{"compound": "ordered Sc₀.₅In₀.₂₅Al₀.₂₅N", "space_group": "Cm, #8", "system": "neutral Sc-site vacancy (site 2 of 2), 32-atom cell", "method": "LDA", "remark": "doubtful: the moment doesn't fit the electron count, so bands are partly filled on this k-mesh", "calculated widest gap near the Fermi level [eV]": 1.567, "calculated gap between filled and empty levels [eV]": 0.000}
{"compound": "WTiCP", "space_group": "P6̄m2, #187", "system": "S substituting for P (next to 6 Ti), 1 in 8", "method": "GGA-PBE", "substitution energy [eV]": -0.56}